Computed values

At the r2SCAN+SOC level, the (100) surface of CaPtSiGe2 (I4mm) (17.4 Å film) shows a density of states within about 0.2 eV of the Fermi level of 0.307 states/eV per atom.
At the LDA level, a neutral Nb vacancy in NbCoAl5 (P4/mmm) (28-atom cell) shows a density of states within about 0.4 eV of the Fermi level of 0.408 states/eV per atom.
According to r2SCAN, the (10-10) surface of TiPdGe (P63mc) (10.9 Å film) has a work function of 4.73 eV.
According to PET-OMat-S (machine-learned potential), a (100)-oriented HgSe surface (No. 59) (8.7 Å film) has a surface energy of 0.13 J/m².
At the PBEsol level, Ca6HfSe5S3 (Fmm2) shows a hole mass (harmonic mean over directions) of 0.545 m_e, a shear modulus (Hill average) of 32.15 GPa, a Young's modulus (Hill average) of 79.04 GPa, a highest zone-centre vibration of the computed cell of 280.8 cm⁻¹, an energy of mixing from Ca6HfS8 and Ca6HfSe8 in the Fm-3m structure of 9.310 meV/atom and a Poisson's ratio (Hill average) of 0.229.
According to r2SCAN, a (010)-oriented SrLa7 surface (No. 71) (11.4 Å film) has a density of states within about 0.2 eV of the Fermi level of 1.403 states/eV per atom.
According to rev-vdW-DF2, the (100) surface of Pt2Pd2Sn (C2/m) (9.4 Å film) has a density of states within about 0.2 eV of the Fermi level of 0.742 states/eV per atom.
According to r2SCAN, arsenic-site tellurium (Te_As) in a sheet of AsP3 (1 in 12) has a substitution energy of 1.27 eV.
At the optB88-vdW level, a (010)-oriented ordered SnSe0.25Te0.75 surface (No. 13) (8.8 Å film) shows an electron affinity of 4.06 eV.
According to HISS, a (001)-oriented RuIr surface (No. 51) (14.1 Å film) has a density of states within about 0.2 eV of the Fermi level of 0.727 states/eV per atom.
At the HISS level, a 2D slab of H4NI phase III (2 layers) shows a theoretical band gap of 5.44 eV.
According to PBEsol, Fe5Pt4Pd (No. 10) has a formation energy of -0.17 eV per atom.
At the PBEsol level, a neutral N vacancy (site 5 of 8) in ScAlN2 (Pm) (32-atom cell, from the pure elements) shows a formation energy of 5.10 eV.
At the r2SCAN level, indium-site bismuth (Bi_In) in CuAu-type CuInS2 (1 in 8) shows a lattice constant a of 3.962 Å, a lattice constant c of 5.502 Å, a mean distance from the doped site to its 4 nearest neighbours of 2.698 Å and a change in volume per atom of 1.791 %.
According to HSE06, the (100) surface of BaInGa2Ge (C2) (7.2 Å film) (remark: doubtful: it includes the strain energy of another functional's geometry) has a surface energy of 0.47 J/m².
According to LDA, the (100) surface of Ga3Al2As5 (I-4m2) (6.0 Å film) has an electron affinity of 5.01 eV.
At the vdW-DF2 level, Cs2LiCrBr6 (No. 164) (remark: doubtful) shows a mean electron effective mass of 1.75 electron masses.
At the HSE06 level, a (0001)-oriented Co surface (No. 191) (8.0 Å film) (remark: doubtful: it includes the strain energy of another functional's geometry) shows a surface energy of 1.25 J/m². When Co (Fm-3m) is measured, the mean surface energy is 2.282 J/m² (high temperature, near melting point).
According to r2SCAN+D3(BJ), a neutral vanadium-on-tungsten antisite defect (site 2 of 2) in ordered WVS3.5Se0.5 (No. 156) (36-atom cell) has a density of states within about 0.4 eV of the Fermi level of 0.215 states/eV per atom, a spin polarisation near the Fermi level of -23.55 %, a net spin moment of the cell of 5.691 μB and a largest spin moment on one atom of 0.950 μB.
According to HSE06, the (10-10) surface of SrPt2CuSi2 (P-3m1) (7.2 Å film) (remark: doubtful: it includes the strain energy of another functional's geometry) has a surface energy of 1.63 J/m².
According to r2SCAN, the (001) surface of La2Ni3Si2 (C2/m) (5.9 Å film) has a density of states within about 0.2 eV of the Fermi level of 0.712 states/eV per atom.
At the HSE06 level, a (110)-oriented Sr2ZnPAs surface (No. 36) (4.1 Å film) shows a mean distance to the nearest neighbour of 2.582 Å, a distance between the film's outermost nuclei of 3.702 Å and a shortest distance between two atoms of 2.328 Å.
According to HSE12s, a film, in (11-20) orientation, of Sc4PdZnGa2 (about 9 Å thick ({110} on the underlying cubic axes), with Al for the outermost Ga) has a theoretical band gap of 0.00 eV.
At the r2SCAN+SOC level, ordered Ta0.25Nb0.75Mo (No. 10) shows a density of states within about 0.4 eV of the Fermi level of 0.719 states/eV per atom.
At the r2SCAN+rVV10 level, oxygen-site arsenic (As_O) (next to 2 Zr) in K2NiF4-type Ba2ZrO4 (1 in 20) shows a net spin moment of the cell of 1 μB and a largest spin moment on one atom of 0.452 μB.
At the r2SCAN level, a neutral silicon self-interstitial (Si_i) in ordered Zr0.5Ti0.5CuSi2 (No. 99) (32-atom cell) shows a density of states within about 0.4 eV of the Fermi level of 0.221 states/eV per atom.
According to PBEsol, ordered Hg0.8Zn0.2Se0.4Te0.6 (No. 160) (remark: without LO-TO splitting) has a highest zone-center phonon frequency of 175 cm⁻¹.
At the PBEsol level, a (10-10)-oriented Sc3CuZn3Si2 surface (No. 189) (16.6 Å film) shows a surface energy of 1.83 J/m².
According to r2SCAN+D3(BJ)-ATM, a 2D slab of ordered Hf0.5Zr0.5S1.25Te0.75 (No. 6) (2 layers) has a density of states within about 0.2 eV of the Fermi level of 0.104 states/eV per atom.
At the vdW-DF2 level, Ba4O3 (No. 166) shows a density of states within about 0.4 eV of the Fermi level of 0.500 states/eV per atom.
According to PBEsol, a film, in (110) orientation, of Ta2NbRu2Cu (about 8 Å thick) has a lattice constant a of 4.275 Å, a lattice constant b of 10.06 Å, a mean distance to the nearest neighbour of 2.565 Å and a height between the outermost atoms of 6.836 Å.
According to HSE06, the (311) surface of Ag3Te (Pm-3m) (7.7 Å film) has an ionization potential of 5.49 eV.